First-principles data

NdTaO4 (space group P21/c) | HSE06 (remark: 4f levels left out) | calculated energy gap 4.24 eV
Hf₂Ta₅W₂N₁₀ (hafnium tantalum tungsten nitride) (space group Pmm2, orthorhombic) | r²SCAN | enthalpy of formation -1.19 eV/atom
Pb₃P₄O₁₃ (space group P1, triclinic) | G0W0@r²SCAN (with r²SCAN's spin-orbit coupling added) | calculated lowest direct G₀W₀ quasiparticle gap including SOC 6.14 eV | calculated Eg,dir − Eg (G0W0+SOC) 0.04 eV
Ti₂Al₆Mg₆SrO₂₀ (space group R3̄, rhombohedral) | r²SCAN+U | V/N 9.8 Å^3/atom
CaTi₂Ta₄N₁₀ (calcium titanium tantalum nitride) (space group Amm2, orthorhombic) | r²SCAN | D_calc 8.08 g/cm³ | cohesion energy 6.74 eV/atom
MgWN2 (space group P63/mmc) | r²SCAN | V/N 9.9 Å^3/atom
Sc2Mn3Al9 (space group Cmcm) | r²SCAN | V/N 16.0 Å^3/atom
La₆Mg₁₉Al₄ intermetallic (space group F4̄3m, cubic) | r²SCAN | incompressibility 44 GPa
Pd₆AlSnSi (palladium aluminum tin silicide) (space group P6̄, hexagonal), (112̄1) slab | RPBE (remark: on the PdSi side of (11−21), nearest to Pd and Si) | dissociative adsorption barrier of gas-phase CO₂ (RPBE) 0.93 eV | transition-state energy ETS for dissociative adsorption of CO₂ with the RPBE functional 0.92 eV | E_ads(dissociated CO₂, adjacent fragments, RPBE) 0.15 eV
Li3La3Sb4 (space group I-43d) | r²SCAN+rVV10 | V/N 25.2 Å^3/atom
WAuSbO₆ (space group C2/c, monoclinic) | r²SCAN+U | net magnetic moment μ 0.00 Bohr magnetons per atom
Li₄MgZr₃N₆ (lithium magnesium zirconium nitride) (space group R3̄m, rhombohedral) | r²SCAN | D_calc 4.63 g/cm³ | energy relative to the most stable decomposition products 6 meV atom⁻¹ | cohesion energy 5.24 eV/atom
CuSi₂O₅ (space group P1̄, triclinic) | r²SCAN+U+rVV10 | enthalpy of formation -2.46 eV/atom
PdPtAs₄ (palladium platinum arsenide) (space group P2₁/c, monoclinic), H at an interstitial site | r²SCAN+rVV10 | binding energy Eb of one inserted H atom -1.10 eV | ΔV_rel(H_i) 8.8 Å3 | change in the cell's net magnetic moment due to a single hydrogen interstitial 0.00 μB
PdPt₃Bi₄ intermetallic (space group P3̄m1, trigonal) | PBEsol | enthalpy of formation -0.28 eV/atom
Fe₁₁CrC₁₂O₃₆ (space group P1̄, triclinic) | r²SCAN+U | V/N 9.8 Å^3/atom
Sr4W3S7 (space group Fm-3m) | r²SCAN | V/N 24.0 Å^3/atom
Be₃Al₄N₆ (beryllium aluminum nitride) (space group P6₃/mmc, hexagonal) | HSE06 | calculated energy gap 4.80 eV
Na₂Ti₉N₁₂ (sodium titanium nitride) (space group C2/m, monoclinic) | r²SCAN | modulus of rigidity 92 GPa | E-modulus 230 GPa
Sr2CrWO6 (space group I4/m), (100) surface | r²SCAN | IP 4.36 eV
Ta9O21(AsO4) (space group I-4), neutral O vacancy, O-rich | r²SCAN | formation enthalpy 2.47 eV
Th₂C (thorium carbide) (space group P3̄m1, trigonal), (011̄3) slab | r²SCAN | work function 2.90 eV
(001) In₃AsSe₃ surface (space group Cm, monoclinic) | r²SCAN (remark: may be polar) | E_surf 0.51 J/m^2
LaAgTa2O7 (space group Imma) | r²SCAN | net magnetic moment μ 0.00 Bohr magnetons per atom
RhIrP (space group P42/mmc), (112) surface | r²SCAN | work function 4.97 eV
hafnium(IV) nitride (space group Pnma, orthorhombic) | r²SCAN | enthalpy of formation -1.87 eV/atom
KInSe₂ (potassium indium selenide) (space group I4/mcm, tetragonal) | r²SCAN | modulus of rigidity 15 GPa | E-modulus 37 GPa
NiPt₃ intermetallic (space group R3̄m, rhombohedral) | r²SCAN (remark: the magnetic order is undecided) | net magnetic moment μ 0.43 Bohr magnetons per atom
InClF₂ (space group Cmcm, orthorhombic) | HSE06+D3 | enthalpy of formation -2.17 eV/atom
ordered Sn₀.₅Si₀.₅O₂ (space group I4₁/amd, tetragonal) | r²SCAN | vertical energy gap from the conduction band edge to the next band up 2.05 eV | closest approach in energy of the top valence band to the next lower band around the VBM 0.26 eV | lowest hole effective mass in any crystal direction 1.87 m_e | hole effective mass in the heaviest direction 5.90 m_e | absolute VBM offset between spin channels 0.00 eV | energy separation between the highest and second-highest valence bands at the VBM k-point 0.34 eV
VRuO₂F₆ (space group Amm2, orthorhombic) | r²SCAN+rVV10 | E_exf per unit area 23.7 meV Å⁻²
Ti8Ga2C4Sb3 (space group R3m), (0001) surface, slab: large | r²SCAN | E_ads(Cl) from r2SCAN -1.13 eV | *OH adsorption energy ΔE from r2SCAN -2.09 eV | r2SCAN adsorption energy of Cl relative to that of OH 0.96 eV